Q: What does rev-vdW-DF2 give for an ordered monolayer of the silanetriol C4H12O3Si (O-H* + R-Si(OH)3 → O-Si(OH)2R* + H2O, R = butyl) on Si(111), with one OH on each top Si atom (remark: this kind of calculation missed its lab check; the silanes aren't cross-linked)?
A: The energetically most favourable coverage on a per-molecule basis, of 3.13 and 3.91 is 3.13 molecules/nm².